First-principles data

r2SCAN meta-GGA run on Ni9Pt2Ge (P4/mmm, no. 123) finished: nearest neighbours (Ni–Ge) = 2.48 Å, nearest neighbours (Ni–Ni) = 2.48 Å, nearest neighbours (Ni–Pt) = 2.55 Å
r2SCAN meta-GGA run on Y2RuIr (Fm-3m) finished: nearest neighbours (Y–Ir) = 2.95 Å, nearest neighbours (Y–Ru) = 2.95 Å
r2SCAN meta-GGA run on AgAlSnS4 (Imma, no. 74) finished: nearest neighbours (Al–S) = 2.45 Å, nearest neighbours (Ag–S) = 2.46 Å, nearest neighbours (Sn–S) = 2.56 Å
r2SCAN+rVV10 run on C18H9BBrF2N3 (P-1, no. 2) finished: nearest neighbours (C–H) = 1.08 Å, nearest neighbours (C–N) = 1.16 Å, nearest neighbours (C–C) = 1.37 Å, nearest neighbours (B–F) = 1.38 Å, nearest neighbours (C–Br) = 1.90 Å
r2SCAN+rVV10 run on C18H13N5 (P-1, no. 2) finished: nearest neighbours (C–H) = 1.08 Å, nearest neighbours (C–N) = 1.16 Å, nearest neighbours (C–C) = 1.39 Å
r2SCAN meta-GGA run on LaPtIn (Pnma, no. 62) finished: nearest neighbours (Pt–In) = 2.83 Å, nearest neighbours (La–Pt) = 2.98 Å
r2SCAN+rVV10 run on RbCuGa2Cl8 (P-3) finished: nearest neighbours (Ga–Cl) = 2.19 Å, nearest neighbours (Cu–Cl) = 2.51 Å, nearest neighbours (Rb–Cl) = 3.56 Å
r2SCAN+rVV10 run on Cs4KAt5 (I4/mmm) finished: nearest neighbours (K–At) = 3.65 Å, nearest neighbours (Cs–At) = 3.81 Å
r2SCAN meta-GGA run on Sc3MgO (Cm, no. 8) finished: nearest neighbours (Sc–O) = 1.99 Å, nearest neighbours (Mg–O) = 2.52 Å, nearest neighbours (Mg–Mg) = 3.21 Å
r2SCAN meta-GGA run on Sc6Ge2SiS3 (C2/m, no. 12) finished: nearest neighbours (Sc–Si) = 2.67 Å, nearest neighbours (Sc–Ge) = 2.69 Å, nearest neighbours (Sc–S) = 2.69 Å
r2SCAN+rVV10 run on CsLaTeCl2 (Cmcm, no. 63) finished: nearest neighbours (La–Cl) = 2.74 Å, nearest neighbours (La–Te) = 3.26 Å, nearest neighbours (Cs–Cl) = 3.40 Å
r2SCAN+U run on V7O13 (P1, no. 1) finished: nearest neighbours (V–O) = 1.70 Å
r2SCAN meta-GGA run on BaHfZn4 (P6/mmm) finished: nearest neighbours (Zn–Zn) = 2.52 Å, nearest neighbours (Hf–Zn) = 2.88 Å, nearest neighbours (Ba–Zn) = 3.61 Å
r2SCAN meta-GGA run on Ti2Pd3 (C2/m, no. 12) finished: nearest neighbours (Ti–Pd) = 2.65 Å
r2SCAN+rVV10 run on C26H20Mn2N4O12P2 (P-1, no. 2) finished: nearest neighbours (Mn–O) = 2.12 Å
r2SCAN meta-GGA run on Sc6CoP2 (P-62m) finished: nearest neighbours (Sc–Co) = 2.60 Å, nearest neighbours (Sc–P) = 2.76 Å
r2SCAN meta-GGA run on Mg5HfIn6 (Immm, no. 71) finished: nearest neighbours (Hf–In) = 3.10 Å, nearest neighbours (Mg–In) = 3.11 Å, nearest neighbours (Mg–Mg) = 3.14 Å
r2SCAN+U run on V2P5O16 (P2/c, no. 13) finished: nearest neighbours (P–O) = 1.49 Å, nearest neighbours (V–O) = 1.88 Å
r2SCAN meta-GGA run on Fr4CuSi2O7 (P-1, no. 2) finished: nearest neighbours (Si–O) = 1.60 Å, nearest neighbours (Cu–O) = 1.96 Å, nearest neighbours (Fr–O) = 3.05 Å
r2SCAN+rVV10 run on Rh3SBr7 (P3m1, no. 156) finished: nearest neighbours (Rh–S) = 2.31 Å, nearest neighbours (Rh–Br) = 2.48 Å
r2SCAN meta-GGA run on YRu2Ga2B (P4/mmm, no. 123) finished: nearest neighbours (Ru–B) = 2.08 Å, nearest neighbours (Ga–Ga) = 2.47 Å, nearest neighbours (Y–B) = 2.70 Å
r2SCAN+rVV10 run on SrSn2Se3 (Pmc21, no. 26) finished: nearest neighbours (Sn–Se) = 2.70 Å, nearest neighbours (Sr–Se) = 3.13 Å
r2SCAN meta-GGA run on GdRe4Si2 (Pnnm, no. 58) finished: nearest neighbours (Re–Si) = 2.44 Å, nearest neighbours (Gd–Si) = 3.01 Å
r2SCAN meta-GGA run on LaAuZn (Pnma) finished: nearest neighbours (Au–Zn) = 2.69 Å, nearest neighbours (La–Au) = 3.16 Å
r2SCAN meta-GGA run on ordered Zr3In0.5Al0.5 (P4/mmm, no. 123) finished: nearest neighbours (Zr–Al) = 3.09 Å, nearest neighbours (Zr–Zr) = 3.09 Å, nearest neighbours (Zr–In) = 3.13 Å
r2SCAN+rVV10 run on CuTeSe2 (Cm, no. 8) finished: nearest neighbours (Cu–Se) = 2.35 Å, nearest neighbours (Te–Se) = 2.50 Å
r2SCAN meta-GGA run on Ni3PdSe6 (R3, no. 146) finished: nearest neighbours (Ni–Se) = 2.41 Å, nearest neighbours (Pd–Se) = 2.52 Å
r2SCAN meta-GGA run on Nb5Si3 (P63/mcm) finished: nearest neighbours (Nb–Si) = 2.60 Å, nearest neighbours (Nb–Nb) = 2.62 Å
r2SCAN meta-GGA run on ZrTaMn4 (R3m, no. 160) finished: nearest neighbours (Mn–Mn) = 2.49 Å, nearest neighbours (Zr–Mn) = 2.89 Å, nearest neighbours (Ta–Mn) = 2.90 Å
r2SCAN meta-GGA run on Y2Co3Si5 (C2/c, no. 15) finished: nearest neighbours (Co–Si) = 2.24 Å, nearest neighbours (Y–Si) = 2.84 Å
r2SCAN+rVV10 run on Hg2IrF6 (P42/mnm) finished: nearest neighbours (Ir–F) = 1.90 Å, nearest neighbours (Hg–F) = 2.37 Å
r2SCAN+rVV10 run on C4H12CoN2O6S2 (P21/c) finished: nearest neighbours (N–H) = 1.02 Å, nearest neighbours (H–C) = 1.09 Å, nearest neighbours (O–S) = 1.46 Å, nearest neighbours (N–Co) = 2.10 Å